Computed values

## monoclinic HfO2 [P21/c], interstitial O, net spin 0 μB at charge +2 and 1 μB at charge +1
r2SCAN results
remark: one charge would lose its carrier to a band; from an extrapolated curve; such values missed their lab check
E_rel (q = +2, from the q = +1 geometry): 0.80 eV
Huang–Rhys factor for lattice relaxation after the charge-state change +1 → +2, evaluated in charge state +2: 17